Q: What does rVV10 give for monoclinic Al₂Se₅ in C2/m, no. 12 (at a pressure of 3 GPa)?
A: The m_h* (harmonic average over directions) is 0.849 mₑ.

Task: estimate the PBEsol result for monoclinic Rb₄Te₃Se in Pm, no. 6.
Answer: m_h* (harmonic average over directions) 0.575 mₑ, polycrystalline shear modulus in the Voigt-Reuss-Hill approximation 9.18 GPa, Young's modulus (Voigt–Reuss–Hill average) 22.87 GPa, 50th-percentile optical transition energy 4.282 eV and VRH Poisson's ratio 0.245

Q: What does rev-vdW-DF2 give for trigonal Ga₅Al₃Se₇S in P3m1, no. 156 (under +1.5% shear between [112̄0] and [0001])?
A: The m_h* (harmonic average over directions) is 0.343 mₑ, the E(ε) − E(0) is 0.148 meV per atom and the shear stress τ is 0.131 GPa.

Task: estimate the LDA result for orthorhombic ScHSSe in Cmc2₁, no. 36 (+3% (010) biaxial strain, out-of-plane dimension fixed) (remark: doubtful).
Answer: m_h* (harmonic average over directions) 0.716 mₑ